First-principles data

Task: estimate the r²SCAN+U result for AgMgMnCl6 (space group P-31c).
Answer: DOS at EF 0.24 per eV per atom

Task: estimate the r2SCAN result for Nb4CoNi (space group P4/mcc).
Answer: resistivity–mean free path product along the worst axis 13.0 ×10⁻¹⁶ Ω m²

Q: What does r2SCAN give for Pd2Zn3In (space group P6/mmm)?
A: The mean atoms-in-molecules (AIM) basin volume for Pd is 17.7 Å³, the mean atoms-in-molecules (AIM) basin volume for Zn is 13.7 Å³ and the mean atoms-in-molecules (AIM) basin volume for In is 20.4 Å³.

Task: estimate the r²SCAN+rVV10 result for Gd8CrTe13Cl (space group Cmc2_1).
Answer: free-carrier plasma frequency 0.22 eV, r.m.s. Fermi speed 1.64 ×10⁵ m/s, ħω_p,min 0.17 eV and ωp,max 0.28 eV

Task: estimate the r2SCAN result for PaFeSi (space group Cmcm).
Answer: average Pa Bader charge 1.31 e, average Fe Bader charge -0.61 e and average Si Bader charge -0.70 e

Task: estimate the r²SCAN+rVV10 result for WMoTe3Se (space group P3m1).
Answer: ΔEf -0.28 eV per atom

Q: What does r2SCAN give for HfNb5 (space group Cmmm)?
A: The DOS at the Fermi level (SOC included) is 1.50 per eV per atom and the cohesive energy Ec including the spin-orbit interaction is 6.26 eV per atom.

Task: estimate the r2SCAN result for Sr8AgGa2 (space group Cm).
Answer: DOS at EF 0.71 per eV per atom